Calculated properties

- ZnIn2GeO6 (R3), -2.4% axial strain along [0001] at fixed cross-section: GW (G₀W₀@r2SCAN) theoretical lowest direct bandgap 3.641 eV
- C2Cl4N3P (Cmcm): DD-RSH-CAM theoretical lowest direct bandgap 7.340 eV
- Mg8SeTe7 (Pmm2), uniaxial strain ε = +3% along [010]: HSE06 theoretical lowest direct bandgap 2.961 eV, directional harmonic mean hole mass ⟨1/mh*⟩⁻¹ 0.457 m_e, E_strain 3.387 meV per atom, uniaxial stress (tension positive) 1.098 GPa
- Sr3HfSnO7 (I4mm): GW (G₀W₀@r2SCAN) theoretical lowest direct bandgap 5.350 eV